DFT results

DSH gives KSbSe2 (space group C2/c) (on the lattice of KSbS2) a calculated smallest valence-to-conduction band gap at the same k-point of 1.872 eV.

GGA-PBEsol gives NiNbP2 (space group P63/mmc) a compression modulus of 198 GPa.

r²SCAN predicts that K3PSe3S (space group Cm) has an average nearest-neighbor distance at the 4-coordinate K site of 3.302 Å.

optB88-vdW gives YZnPO (space group R-3m) a calculated energy gap of 1.21 eV.

mBEEF gives V4GeSn3 (space group P-43m) (remark: not the ground state) a V/N of 29.1 Å^3/atom.

DFT-LDA predicts that MgZrIrIn (space group F-43m, No. 216) (uniaxially strained by +1.5% along [110]) has an energy relative to the unstrained structure of 1.690 meV/atom and a σ (uniaxial, tension positive) of 2.122 GPa.

GGA-PBEsol predicts that ordered Sn0.25Ge0.375Si0.375 (space group Amm2, No. 38) has a V/N of 24.4 Å^3/atom.

HSE06+D3 gives AuPS2 (space group Pm, No. 6) ((100) plane strained biaxially by +2%) a calculated smallest valence-to-conduction band gap at the same k-point of 1.575 eV, an energy relative to the unstrained structure of 7.380 meV/atom and a mean biaxial stress (tension positive) of 2.345 GPa.